DFT results

Task: estimate the PET-MAD-S 1.6 (machine-learned potential) result for tetragonal SrMg$_4$Ag$_2$ (space group P4$_2$/mnm, tetragonal).
Answer: G$_H$ 21.29 GPa, E$_{Hill}$ 54.79 GPa, c$_{11}$ 59.14 GPa, c$_{12}$ 30.66 GPa, c$_{13}$ 35.03 GPa and c$_{33}$ 68.07 GPa

Task: estimate the LDA result for orthorhombic ordered ScOCl$_{0.5}$Br$_{0.5}$ (space group Pmm2, orthorhombic) (remark: doubtful).
Answer: harmonic mean of the directional hole effective masses 1.681 m_0

Q: What does GGA-PBEsol give for a neutral Pt vacancy (V$_{\mathrm{Pt}}$) (next to 8 Mg and 4 Pt) in tetragonal Mg$_2$ZrPt$_3$ (space group P4/mmm, tetragonal) (vs. pure elements, 24 atoms/cell)?
A: The formation enthalpy is 1.70 eV.

Task: estimate the DD-RSH-CAM result for Co substituting for Ni in PdNiF6 (space group R-3) (1 in 4).
Answer: computed max. energy gap near E$_F$ 2.618 eV, computed HOMO-LUMO gap 2.618 eV, total spin magnetic moment of the cell 9 Bohr magnetons and largest single-site spin moment (m$_{max}$) 2.793 Bohr magnetons